First-principles data

Within r2SCAN+rVV10, zinc-blende-type Zn0.67Mg0.33O alloyed with Sr at a cation fraction of 4.17% (zero stress, one Zn30Mg16Sr2O48 special quasirandom structure (SQS)) is found to have a mean Bader charge on Zn atoms of 1.26 e, a mean Bader charge on Mg atoms of 1.73 e, a mean Bader charge on Sr atoms of 1.53 e and a mean Bader charge on O atoms of -1.43 e. The band of the rock of CH3 bonded to C (mixed with the Si-O stretch of O bonded to Al and Si; the 2nd highest in wavenumber of 5 such; 3 modes per cell) at the reacting site after the step O-SiMe3* + [AlMe2(OiPr)]2 → O-Al2Me3(OiPr)2* + SiMe4 (earlier: SiMe3(NMe2) binds at O-H and loses NMe2 as HNMe2) on α-cristobalite SiO2(101) with a single-silanol density of 4.9 nm⁻² (in-plane cell area of 1.6 nm²) was studied in DFT (PBEsol) (remark: such values missed their lab check in r2SCAN+rVV10; the product may have lower forms), where its intensity-weighted average harmonic wavenumber equals 1097 1/cm. the second transition state of NH3-aided water attack on the silicon nitride model cluster Si(NH2)(OH)2-NHSiH3 in aqueous solution (Si–N cleavage pathway) (3 further explicit waters, etchant at 1 mol/L, associative path; at this point: H transfer) was studied in B3LYP-D4/C-PCM, where its Si–N_LG distance (LG: leaving group) equals 1.746 Å and its imaginary frequency magnitude equals 543 1/cm. Within r2SCAN+rVV10, the etch step (*P)2(*PBr)GaBr → the surface without it + GaBr(g) (GaBr leaving; once the site has reacted with 1 Br2) on bare GaP(110) (1.25 nm² cell) is found to have a zero-point correction to the reaction energy to the separated products of -0.06 eV. Within r2SCAN+rVV10, the etch step (*Ge)2Ge(OH)2 + H2O(g) → (*Ge)Ge(OH)3 + *GeH (H2O breaking the Ge-Ge back bond; once the site has reacted with 1 H2O) on dimerized Ge(100)-(2×1) with one terminal Ge-H bond per dimer atom (simulation cell of 1.28 nm²) is found to have a ΔE_ZPE, adsorbed reactant to TS of -0.18 eV, a transition-state ZPVE relative to that of the separated reactants of -0.07 eV, a zero-point vibrational energy (ZPVE) correction to the pre-reaction adsorption energy of 0.11 eV and a zero-point energy correction to the reaction energy relative to the separated reactants of 0.00 eV. an adatom of Nb on free-standing monolayer 2H-MoS2 was studied in dielectric-dependent range-separated hybrid r2SCAN (remark: the same atoms are lower as another defect; such values missed their lab check), where its transition level ε(0/+1) measured from the VBM equals 1.39 eV, its transition level ε(0/+1) measured down from the CBM equals 1.36 eV and its (+1/0) transition level referenced to vacuum equals -5.27 eV. Within r2SCAN meta-GGA, InP:B (F-43m, N_B = 6.1×10²⁰ cm⁻³, 3.12% of In sites) (periodically repeated neutral impurity, at the pure host's r2SCAN+rVV10 lattice constants, SOC not included) (remark: the same calculation in HSE06 missed its lab check) is found to have a calculated bandgap shift upon doping, measured between the host-like band edges of -0.159 eV. The band of the bend of CH bonded to two C and two Mo (the 3rd highest in wavenumber of 3 such; one mode per cell) at the reacting site after the step aniline → NHPh* + H* (aniline dissociates at a bond to H) on bare Mo(110) (1.1 nm² cell) was studied in rev-vdW-DF2 (remark: not checked against measurements; the product may have lower forms), where its per-cell infrared absorption intensity for light polarized normal to the surface equals 7.9 km/mol. Aluminum-site yttrium (Y_{Al}) in AlN (aluminum nitride) (charge +1, spin 1/2, about Cs symmetry, nucleus: Al with 4 N at 1.87 to 1.90 Å, 4.53 Å from the atom with the most spin, mean of 2 alike) was studied in HSE06 hybrid DFT (remark: the isotropic part lacks core polarization), where its smallest-magnitude principal value of the ²⁷Al hyperfine tensor equals -0.85 MHz, its intermediate-magnitude principal value of the ²⁷Al hyperfine tensor equals -0.93 MHz and its largest-magnitude principal component of A(²⁷Al) equals 4.56 MHz. Within r2SCAN+rVV10 with PBEsol's Born charges and ε∞, rutile TiO2 with 4 interstitial H and 1 Ti vacancy in 16 formula units (lowest-energy arrangement identified, unstressed, P1, a ≤ b in the ideal rutile setting, single-domain constant-strain response at 0 K) (remark: this method missed its lab check; the rutile cell can't hold a distortion that may lower it; the cell is polar, so this may be a frozen ferroelectric's response; undoped rutile TiO2 comes out much too soft) is found to have a c-axis relative permittivity between −1 and +1 MV/cm of 199, a dielectric polarization induced by a c-axis bias of 1 MV/cm of the stiffer polarity of 17.47 μC cm⁻², a stored energy density U for a 1 MV/cm field in the less polarizable sense of the c axis of 7.78 J/cm³, a field-induced polarization at 1 MV/cm along c (softer field polarity) of 17.59 μC cm⁻² and a dielectric energy storage density at 1 MV/cm along the more polarizable of the +c and −c directions of 7.78 J/cm³. Within r2SCAN ΔSCF on r2SCAN+rVV10 geometries, a C atom (bonded to 2 H, C and S) of intact adsorbed EtSH on bare 4H-SiC(11-20) (surface concentration Γ = 0.93 nm⁻²) (remark: its lab check passed, but had no case like this; at best metastable, as a reacted form is lower) is found to have an initial-state contribution to the C 1s core-level shift relative to the substrate peak of 2.28 eV. Within harmonic transition-state theory on RPBE//rev-vdW-DF2, the reaction CoCp2* → Co(Cp)* + (Cp)* on Co/Si-terminated CoSi(100) precovered with 20.5 Co per nm² (in-plane cell area 1.56 nm²) (remark: may include the slab's own magnetism; it may split as it lands; the path may rise further; only an estimate, as no saddle converged; may be too fast, as any rise to the separated fragments isn't counted) is found to have a base-10 logarithm of the forward reaction rate constant in s⁻¹ at 200 °C of -3.1, a base-10 logarithm of the forward reaction rate constant in s⁻¹ at 300 °C of -0.4 and a base-10 logarithm of the forward reaction rate constant in s⁻¹ at 400 °C of 1.5. Within r2SCAN+rVV10, a free-standing (101)-oriented anatase TiO2 film (I41/amd, 4 cation layers thick) (2×1, N-substituted faces, 1 × (2 N in place of 3 O) on each side per 39 Å² cell) (remark: not checked against measurements; the k-mesh can miss a band edge) is found to have a mean IE of the two faces of 6.34 eV, an electron affinity averaged over both surfaces of 3.97 eV and a calculated energy band gap (counting any surface states) of 2.38 eV. Within B3LYP-D4/C-PCM, the combined attack of HF and H3O⁺ on a GeH(OH)2-SiH3 cluster representing SiGe with Ge–Si bond rupture in aqueous medium (with 3 extra water molecules treated explicitly, 1 mol L⁻¹ preassembled etchant, via an associative pathway) (remark: this method missed its lab check; ωB97M-V's barriers for Ge and SiGe are far above those from measured etch rates) is found to have a free-energy increase ΔG at 25 °C between the two states identified by ωB97M-V as setting the barrier of 188.6 kJ mol⁻¹. N on O's site next to Ta on Hf's site in monoclinic HfO2 in P21/c (on the O site with 4 Hf neighbours at a mean 2.20 Å, net spin 1 μB at charge -1 and 2 μB at charge -2) was studied in HISS (remark: the pair isn't bound at some charges; such values missed their lab check), where its reorganisation energy λ for q = -1, starting at the q = -2 equilibrium geometry equals 0.86 eV, its Huang-Rhys parameter for charge state -1, from the relaxed geometry of charge state -2 equals 14, its effective mode energy in charge state -1, one-dimensional -1/-2 configuration coordinate equals 55 meV, its reorganisation energy λ for q = -2, starting at the q = -1 equilibrium geometry equals 0.78 eV, its Huang-Rhys parameter for charge state -2, from the relaxed geometry of charge state -1 equals 13 and its effective mode energy in charge state -2, one-dimensional -1/-2 configuration coordinate equals 51 meV. An O atom (bonded to 2 Ga and 1 Zn; 2.45 Å from the defect) at an O vacancy holding two H (charge +2; as one H on metal and a hydroxyl; the missing O was bonded to 2 Ga and 1 Zn; nearest metals Ga at 1.7 Å, Ga at 1.9 Å, Zn at 2.3 Å, Zn at 2.7 Å and Ga at 3.4 Å) in a-Ga-Zn-O (cation ratio Ga:Zn = 1:1) was studied in r2SCAN meta-GGA (remark: not checked against measurements; a learned potential made the glass; without the cell's charged background, about 0.2 eV higher per unit of positive charge; with the core hole its sign may differ), where its initial-state contribution to the O 1s binding energy shift from the average over O atoms in the defect-free film equals -0.18 eV and its initial-state chemical shift of the O 1s XPS binding energy from the same atom's defect-free value equals 0.13 eV. The band of the C-C stretch of CH3 bonded to C (mixed with the rock of CH3 bonded to C; the higher in wavenumber of 2 such; one mode per cell) at the reacting site before the step O-AlMe(OiPr)* + H2O → O-Al(OH)(OiPr)* + CH4 (earlier: AlMe2(OiPr) monomer binds at O-H and loses Me as CH4) on amorphous InGaZnO4 surface carrying 6.9 × 10¹⁴ OH/cm² (in-plane cell area of 1.2 nm²) was studied in DFT (PBEsol) (remark: such values missed their lab check in r2SCAN+rVV10; one small patch, and a learned potential made the glass), where its ν̃_harm equals 1133 1/cm. A C atom (in C6H16HfN2; bonded to 3 H and N; one of 2 alike) of the adsorbed product of the step O-H* + O-Hf(NEtMe)3* → (O)2Hf(NEtMe)2* + HNEtMe (earlier: Hf(NEtMe)4 binds at O-H and loses NEtMe as HNEtMe) on ZrO2(001) (monoclinic, hydroxylated, bridging OH at 7.5 nm⁻²) (surface concentration Γ = 0.93 nm⁻²) was studied in r2SCAN ΔSCF on r2SCAN+rVV10 geometries (remark: not checked against measurements; the product may have lower forms), where its C 1s core-level shift (CLS) vs. C bonded to 3 H and N in gas-phase TEMAH, averaged over 4 such atoms equals -0.10 eV, its initial-state term of the C 1s BE shift, ref. C bonded to 3 H and N in gaseous Hf(NEtMe)4 (average of 4 such atoms) equals 0.65 eV and its C 1s core-level shift, final-state (screening) term, referenced to the average over 4 C bound to 3 H and N in gaseous TEMAH equals -0.75 eV. Within PBE0-D3(BJ)/SMD//B3LYP-D4, the aqueous Hf(OH)3-OHf(OH)3 + HF reaction (Hf–O cleavage, HfO2 cluster model) (2 additional explicit water molecules, 1 M etchant, pathway in which the metal first binds the incoming group) (remark: this method missed its lab check; includes the metal's uptake of water; the metal may hold too few waters; forms with a further bridge, which can be much lower, were left out) is found to have a Gibbs free energy of the reactant complex relative to the separated reactants at 25 °C of -46.9 kJ mol⁻¹, a Gibbs free energy of the first transition state (Hf-F bond formation and H transfer) relative to the separated reactants at 25 °C of -23.5 kJ mol⁻¹, a free energy at 25 °C of the intermediate with the bond unbroken and a new non-aqua ligand on the metal centre, relative to the isolated reactants of -100.5 kJ mol⁻¹, a Gibbs energy at 25 °C of the second transition state, where the hafnium–oxygen bond breaks, referenced to infinitely separated reactants of -56.2 kJ mol⁻¹ and a Gibbs free energy change from the separated reactants to the product complex at 25 °C of -61.9 kJ mol⁻¹. Within PBEsol ΔSCF on r2SCAN+rVV10 geometries, an I atom (in HfI3; bonded to Hf, and to Si of the surface; one of 2 alike) of reacted HfI4 (split into HfI3 (on Co and Si) and I (on Co and Si)) on uncovered (111) face of CoSi2 with a terminal silicon–cobalt–silicon trilayer (surface concentration Γ = 0.91 nm⁻²) (remark: not checked against measurements; other products may be lower) is found to have a ΔBE(I 3d5/2) vs. I bonded to Hf in HfI4(g) (adsorbate-free surface work function Φ added) of -1.80 eV. the gas-phase reaction Mo(N(CH3)2)4 + cyclo[OSiH2OSiH2] → Mo(OSiH2OSiH2N(CH3)2)(N(CH3)2)3 (second reactant: a molecular model of a siloxane ring of two Si; surface modeled: silica) was studied in PW6B95-D3(BJ)//ωB97X-D3(BJ) (remark: not checked against measurements; part of the path wasn't followed, so the barrier may be higher), where its H(TS) − ΣH(isolated starting reactants) at 298 K for step 2 of 2 on the singlet path equals -73.2 kJ mol⁻¹. Within harmonic transition-state theory on optB88-vdW//rev-vdW-DF2, the reaction CHCOH* → CCOH* + H* on Al/Cu-terminated η2-CuAl(001) (axes b < c < a) (remark: the same calculation in rev-vdW-DF2 missed its lab check on barriers) is found to have a base-10 logarithm of the forward reaction rate constant in s⁻¹ at 200 °C of -3.3, a base-10 logarithm of the forward reaction rate constant in s⁻¹ at 300 °C of -0.5, a base-10 logarithm of the forward reaction rate constant in s⁻¹ at 400 °C of 1.5, a lg(k_rev/s⁻¹) at 300 °C, site-normalised, unit coverages of 3.2 and a log10 of the reactive sticking coefficient at 300 °C of 0.0. Within r2SCAN meta-GGA, a free-standing (01-12) slab, 0.63 nm thick, of intermetallic Pt2Al3 in P-3m1, trigonal (9-layer slab at 300 K, current in the [2-1-10] direction, from site projections within atomic spheres) is found to have a fraction of the ballistic conductance carried by layer 1 from the top (Al) of 2.6 %, a proportion of the total ballistic conductance G_bal on the Al and Pt atoms of plane 2 from the top of 29.6 %, a fraction of the ballistic conductance carried by layer 3 from the top (Al) of 3.2 %, a fraction of the ballistic conductance carried by layer 4 from the top (Al) of 1.8 % and a proportion of the total ballistic conductance G_bal on the Al and Pt atoms of plane 5 from the top of 25.5 %. Within r2SCAN molecular dynamics, the recoil ejection of Cl from the surface of hydroxylated α-Al2O3(0001), with 15.3 bridging OH per nm², then modified (OH replaced by Cl: 0.7 per nm²) (1.37 nm² slab at 0 K, outermost Cl launched along the outward normal, 1 bond to substrate Al) (remark: not checked against measurements; it probably comes clear as an ion, and the cost of making it neutral is counted; from the kinematics of one elastic head-on hit from behind, so not a sputtering threshold) is found to have a He ion energy at which the maximum energy transfer equals the threshold recoil energy of 17.1 eV, a Ne ion energy at which the maximum energy transfer equals the threshold recoil energy of 6.76 eV, an Ar ion energy at which the maximum energy transfer equals the threshold recoil energy of 6.27 eV, a Kr ion energy at which the maximum energy transfer equals the threshold recoil energy of 7.48 eV, a Xe ion energy at which the maximum energy transfer equals the threshold recoil energy of 9.33 eV and a threshold electron energy for knock-on ejection of 92.6 keV. Within LDA on r2SCAN+rVV10 geometries, Si in place of Hf paired with a vacancy of O at the 180° domain wall on (100) in polar orthorhombic (Pca21) Hf0.5Zr0.5O2 (with the tetragonal pattern reversed and the polar layers in register, cations ordered in planes that alternate along c, charge 0, defect at (0, 0, 0) and (0.25, -0.25, 0.25) of the non-polar parent's cell, 3-fold O site, one defect per 51 Å² of wall, wall moving with oxygen crossing the cation plane) (remark: not checked against measurements) is found to have a domain-wall motion barrier without the defect, for the same wall area of 0.138 eV. An H atom (neighbours Ga at 1.58 Å (which has 4 O), Ga at 1.92 Å (5 O); nearest O at 2.30 and 2.50 Å) at an O vacancy holding one H (charge -1; as H on metal; the missing O was bonded to 2 Ga; nearest metals Ga at 1.9 Å, Ga at 2.3 Å, Zn at 2.6 Å, Ga at 2.9 Å and Zn at 3.0 Å) in amorphous InGaZnO_x (In/Ga/Zn molar ratio 1/4/1) was studied in HSE06 on r2SCAN geometries (remark: such values missed their lab check, which had only other elements; a learned potential made the glass; metals trap two of the electrons, and in HSE06 such forms are almost never as stable as charge +1), where its C_Q (e²qQ/h) of ²H equals 0.090 MHz and its quadrupolar asymmetry equals 0.15. V_O near the SiO2/GaN(1-100) interface (within a-SiO2, 4.5 Å beyond interface 1, first shell of 2 Si) was studied in r2SCAN meta-GGA (remark: one site in one model; not converged with the cell's size; the same calculation in HSE06 missed its lab check), where its effective correlation energy U for defect charge q = +1 equals -0.94 eV. perovskite SrTiO3:In,Nb (1 In_Ti + 1 Nb_Ti per 8 f.u.) (zero-stress geometry in P1, lowest-energy atomic arrangement found, axes chosen so that a_pc ≤ b_pc ≤ c_pc) was studied in DFT (PBEsol) (remark: the same calculation in r2SCAN+rVV10 missed its lab check; the cell is polar, so this may be a frozen ferroelectric's response; omits the quantum motion that keeps real SrTiO3 non-polar), where its a-axis soft-mode frequency equals 41 1/cm, its soft-mode frequency ω_s in the b direction equals 84 1/cm, its ω_soft (E ∥ c) equals 125 1/cm, its soft-mode fraction of the ionic dielectric constant along a equals 0.12, its soft-mode share of the b-axis lattice permittivity equals 0.19 and its soft-mode fraction of the ionic dielectric constant along c equals 0.12. Within PBEsol on r2SCAN geometries, substitutional vanadium on an tantalum site in a-Ta50N32O18 (mean value over the sites sampled) (remark: not checked against measurements; a learned potential made the glass; sites were chosen for an easy hop of the host's atom) is found to have a vacancy binding energy, E_b, with a neighbouring Ta vacancy (positive if attractive) of -0.25 eV and a Q − Q_self for the vacancy hop, with Ta as the self-diffusing atom (barrier difference less binding) of 0.18 eV. Within PBEsol ΔSCF on r2SCAN+rVV10 geometries, a C atom (bonded to 3 H and C; one of 3 alike) of intact adsorbed tBuNHNH2 on adsorbate-free Cu (111) facet (surface concentration Γ = 1.14 nm⁻²) (remark: not checked against measurements; the hole is probably overscreened in this small cell) is found to have a core-level C 1s binding-energy shift (relative to C bonded to 3 H and C in gaseous tBuNHNH2, a mean over 3 such atoms, after adding the adsorbate-free surface's work function) of 0.08 eV. An ordered monolayer of the carboxylic acid C9H18O2 (R-COOH → RCOO* + H*, R = octyl, H* on a surface anion) on bare (100) surface of MgO (molecular coverage 3.25 nm⁻², 2 per periodic cell) was studied in r2SCAN+rVV10 on rev-vdW-DF2 geometries (remark: not checked against measurements), where its ΔE_rxn per molecule (vs uncoated surface + gas, negative if favourable) equals -2.14 eV. An N atom (bonded to 2 H and N) of intact adsorbed N2H4 on bare (0001) β-Si3N4 (surface concentration Γ = 0.67 nm⁻²) was studied in PBEsol ΔSCF on r2SCAN+rVV10 geometries (remark: its lab check passed, but had no case like this; the surface is metastable, as it has a lower form), where its N 1s BE (vs. E_vac of the adsorbate-free surface, one-point calibration to experiment) equals 406.30 eV and its N 1s core-level shift with respect to the substrate line equals 3.49 eV.